Within r2SCAN+D3(BJ)-ATM, BeAg2SnTe4 (I-42m) is found to have a volume of 29.9 Å³/atom.
Within GGA-PBEsol, Y2TbSi6 (R-3m) (remark: not the ground state) is found to have a density of states within about 0.2 eV of the Fermi level of 1.098 states/eV per atom, a spin polarisation near the Fermi level of -46.85 % and a largest spin moment on one atom of 5.798 μB.
boron phosphide (P-6m2) (-2% strain applied along the [1-100] axis) was studied in rVV10, where its lowest optical phonon at the zone centre (negative if imaginary) equals 36.58 cm⁻¹.
tetragonal yttrium niobate was studied in GGA-PBEsol, where its formation energy equals -3.25 eV/atom.